First-principles data

InLiS (Pma2) was studied in rVV10, where its volume equals 22 Å^3/atom.
ordered Ge0.25Si0.75 (P3m1) (+3% biaxial strain in the (0001) plane) was studied in GFN1-xTB (tight binding), where its electron band mass equals 0.32 mₑ.
Within r²SCAN, Pb2Sn2TeSSe2 (P4/mmm) (+0.75% biaxial strain in the (100) plane) is found to have a calculated Eg of 0.0 eV.
InAlAsSb (Pmm2) was studied in GGA-PBEsol, where its calculated Eg equals 0.2 eV.